Calculated properties

[r2SCAN] tetragonal SiS2, (100) plane strained biaxially by +1.6%: energy relative to the unstrained cell = 2.602 meV/atom, mean in-plane stress, positive in tension = 1.213 GPa
[PET-OMAD-S (machine-learned potential)] Cu3Si2 (copper silicide) (R-3m), shear strain of +3.38% between the [0001] and [1-100] directions: energy relative to the unstrained cell = 2.403 meV/atom, shear stress = 1.906 GPa